First-principles data

According to r²SCAN, interstitial Ni in MoOs2Ir (Cmcm) has an Eb of one added Ni atom of -4.70 eV, a relaxation volume of one Ni interstitial of 22.0 Å³ and a Ni-induced change in net cell magnetic moment (one atom added) of 0.00 μ_B.